Computed values

compound, case, theory, remark, energy of the heaped or upright form less the flat-lying form [eV]
5-atom W cluster on a free-standing MoS₂ monolayer with 1/16 of the top-layer S atoms removed, unreacted on the surface, r2SCAN+rVV10, this method missed its lab check; rests on an intact structure that is metastable against reacting with the surface; the flat form isn't level, -2.51
"W_2 on TiN(111):O, with O in all sites of the next N layer", unreacted on the surface, r2SCAN+rVV10, this method missed its lab check; rests on an intact structure that is metastable against reacting with the surface; an idealized termination, 0.94
a 5-atom Mo cluster on Ag(111), unreacted with the surface, PBEsol, the same calculation in r2SCAN+rVV10 missed its lab check; rests on an intact structure that is metastable against reacting with the surface, -0.56
a 4-atom Ta cluster on graphene, unreacted with the surface, PBEsol, the same calculation in r2SCAN+rVV10 missed its lab check, -0.94
"a 5-atom Bi cluster on Ru(0001), with a quarter layer of O in hcp hollows (2×2)", unreacted with the surface, PBEsol, "the same calculation in r2SCAN+rVV10 missed its lab check; a larger cell may hold a lower, longer shape", 1.53
monolayer WSe₂ with an adsorbed Ag_5 cluster, unreacted on the surface, r2SCAN+rVV10, this method missed its lab check; the program warned about an electronic state; the flat form isn't level, 0.03
Sn_3 on unpassivated Si(100) p(2×2) (buckled-dimer reconstruction), unreacted on the surface, PBEsol, the same calculation in r2SCAN+rVV10 missed its lab check, 1.83
Nb_4 on monolayer h-BN, unreacted on the surface, PBEsol, the same calculation in r2SCAN+rVV10 missed its lab check, 0.44